Formula & Symmetry & Method & Cell volume per atom [A^3/atom] \\
\hline
Mn$_{4}$GeSe$_{2}$ & No. 139 & DFT (r2SCAN) & 21.7 \\
Bi$_{2}$SeS$_{2}$ & No. 164 & r²SCANh & 28.4 \\